Computed values

## (OH + H)/Si0.5Ge0.5(100) (Si–OH and Ge–H on each dimer, alternate sides of the row), surface O atom (bonded to Si, and to Hf of the adsorbate; level with the adsorbate-free surface's top heavy atom) beside the adsorbed product of the step O-H* + Hf(NMe2)4 → O-Hf(NMe2)3* + HNMe2, adsorbed at an areal density of 0.82/nm²
r2SCAN+rVV10 results
remark: one random arrangement of the alloy; the product may have lower forms
r(O-Si): 1.62 angstrom
d(O–Hf_ads): 1.98 angstrom

## HfO2:Sr (Pca2₁, 3.12% cation-site substitution, 1.56% of O sites vacant for charge balance), film orientation (111), biaxial strain -2%, alloy model: one Hf31SrO63 SQS, domain state: single, tensor axes: 1 = long axis, 3 = P direction from the fluorite reference
r2SCAN results
remark: not checked against measurements
effective piezoelectric coefficient d33,f of a clamped film along the film normal: -3.69 pm/V

## Al/1H-MoSe2 free-standing monolayer with a four-Se vacancy cluster made of two adjacent empty columns (one Al atom), relaxed adsorption geometry
r2SCAN+rVV10 results
remark: this method missed its lab check
normal distance to the central plane of the 2D layer: 1.38 angstrom

## dangling bond on a Si atom back-bonded to three O atoms near the interface between nitrided SiO2 and Si(001), 5.8 Å into the amorphous SiO2 from interface 1, total charge 0, reaction: Si-H → bare Si + H on a nearby anion
HSE06 results
remark: one path at one site in one model; this method missed its lab check
forward barrier height: 3.64 eV
reverse energy barrier: 1.19 eV
ΔE_rxn: 2.46 eV